According to r²SCAN-L, a neutral S vacancy (4-fold site) in SrCo6S8 [R-3] (30-atom cell) (remark: doubtful: the average over energy may be far from the value at the Fermi level itself, and can even change the other way) has a DOS within ~0.4 eV of E_F of 0.714 states/eV per atom.
According to HSEsol, vacancy-ordered double perovskite K2OsBr6 has a largest single-site spin moment (m_max) of 1.536 Bohr magnetons.
According to GAM, Ru6CuIr2Co6 [Cm, #8] (remark: not the ground state) has a net spin moment of 0.82 μB/atom.
According to r²SCAN, the (11-20) facet of HgPbO3 [R-3, #148] (8.7 Å thick) has an ionization potential (IP) of 6.67 eV.
At the LDA level, Ag12CuIn3 [P4/mmm, #123] (remark: doubtful) shows a DOS within ~0.4 eV of E_F of 0.307 states/eV per atom.
At the r²SCAN level, the (10-10) facet of Cs3Cl2Br [P-3m1, #164] (8.6 Å thick) shows an ionization potential (IP) of 5.36 eV.
According to HISS, InCr3VTe8 [R3m] has a largest single-site spin moment (m_max) of 3.510 Bohr magnetons.
According to HSE06, a phosphorus-for-germanium substitution (P_{Ge}) (site 5 of 6) in Ge6C [C2/m, #12] (site fraction 1/24) has a DOS within ~0.4 eV of E_F of 0.084 states/eV per atom.
According to PET-OMat-S (machine-learned potential), the (001) facet of WCr2 [I4/mmm, #139] (17.6 Å thick) has a specific surface energy of 3.14 J m⁻².
According to HISS, a neutral vacant fluorine site (Va_{F}) (site 5 of 6) in a sheet of CaSb2F12 (30-atom host supercell) (remark: doubtful) has an E_vac − E_CBM of 6.34 eV.
At the HSE06 level, Bi substituting for Sb (10-fold site) in Au7Sb3 [C2/m] (16.7% Bi) shows a DOS within ~0.4 eV of E_F of 0.302 states/eV per atom.
According to HSE06, the (111) facet of RhPt3 [Pm-3m, #221] (4.5 Å thick) (remark: doubtful: it includes the strain energy of another functional's geometry) has a specific surface energy of 1.82 J m⁻².
At the PBEsol level, the (10-10) surface of TiRhGe [P63/mmc] (11.2 Å film) shows a DOS within ~0.2 eV of E_F of 0.777 states/eV per atom.
According to PBEsol0+SOC, RbTlIn2Cl4 [P2/m, #10] has a theoretical energy band gap of 3.17 eV.
According to r²SCAN, a vanadium-for-molybdenum substitution in Mo3Zn [Pm-3n, #223] (site fraction 1/24) has an energy of substitution of -0.05 eV.
At the HSE06 level, RhAl2 [Fm-3m, #225] shows a DOS within ~0.4 eV of E_F of 0.376 states/eV per atom.
At the PBEsol level, the (001) facet of MnSe2O5 [C2/c, #15] (5.1 Å thick) shows an ionization potential (IP) of 4.43 eV.
According to LDA, the (110) facet of Mg2AuAg [Fm-3m, #225] (6.9 Å thick) has a workfunction of 4.26 eV.
At the PBEsol level, MnGa3 [P4_2/mnm, #136] shows an isotropic aggregate V_S of 3.128 km s⁻¹ and a Debye temperature from elastic wave velocities of 411.0 K.
According to PET-OMat-S (machine-learned potential), Pt4NiGa [Cmmm] has an average volume per atom of 14.6 Å^3/atom.
According to optB88-vdW, a gallium-for-indium substitution (Ga_{In}) in fluorite-type PtIn2 (Ga doping level: 2.5%) has a DOS within ~0.4 eV of E_F of 0.394 states/eV per atom.
At the HSE06 level, YNi4InAl2 [C2/m, #12] shows a theoretical energy band gap of 0.00 eV.
At the r²SCAN level, a neutral vacant niobium site (Va_{Nb}) (site 1 of 2) in MgGeNb2O8 [Cm, #8] (36-atom host supercell) shows a theoretical largest gap near E_F of 1.553 eV and a theoretical energy separation between the highest filled and lowest empty states of 0.245 eV.
According to MS0, a potassium-for-cesium substitution (K_{Cs}) in CsRbAs3 [Fmmm, #69] (site fraction 1/6) (remark: doubtful: it includes the strain energy of another functional's geometry) has an energy of substitution of 0.25 eV.
According to PBEsol, the (11-20) surface of PdGaO2 [R-3m] (13.2 Å film) has a workfunction of 4.69 eV.
According to r²SCAN, the (010) facet of Ba2Ir2BGe2 [C2/m, #12] (10.7 Å thick) has a workfunction of 3.44 eV.
At the r²SCAN level, V substituting for Hf in HfZr2SnSe8 [P-3m1] (1 in 4) shows a largest single-site spin moment (m_max) of 1.611 Bohr magnetons.
According to HSE06, LaPtSbO6 [P312, #149] has a formation energy from the elements of -1.83 eV atom⁻¹.
According to r²SCAN, CaHgI2 [R-3m] (remark: doubtful: it relaxed to a cell whose proportions differ from the given one's by over 8%) has an electron effective mass of 0.92 m_e.
At the PBEsol level, a phosphorus-for-selenium substitution (P_{Se}) (site 2 of 2) in In4S3Se3 [C2, #5] (site fraction 1/9) shows an energy of substitution of 1.87 eV.
At the mBEEF level, Hf4NbC5 [R-3m, #166] shows a DOS within ~0.4 eV of E_F of 0.196 states/eV per atom.
At the HSE06 level, the (11-20) facet of InAl3As3Sb [P3m1, #156] (4.2 Å thick) shows an E_vac − E_CBM of 3.46 eV.